Simulation summary

We ran harmonic transition-state theory on optB88-vdW//rev-vdW-DF2 on CH3OH* dissociation to CH2OH* and H* on the Mo(110) surface with 2.3 preadsorbed EtCp ligands per nm² (periodic surface cell of 1.75 square nanometres) (remark: the same calculation in rev-vdW-DF2 missed its lab check on clean surfaces' barriers; any barrier to entering the layer is left out) and found that its log10 of the reactive uptake coefficient at 300 °C, excluding site blocking by the layer is -5.5.

We ran harmonic transition-state theory on rev-vdW-DF2 on HCHO* → CH2* + O* on Ru(0001) precovered with 1.3 hfac nm⁻² (1.59 nm² cell, hfac: hexafluoroacetylacetonate) (remark: this method missed its lab check on clean surfaces' barriers; any barrier to entering the layer is left out) and found that its log10 of the reactive uptake coefficient at 300 °C, excluding site blocking by the layer is 0.0.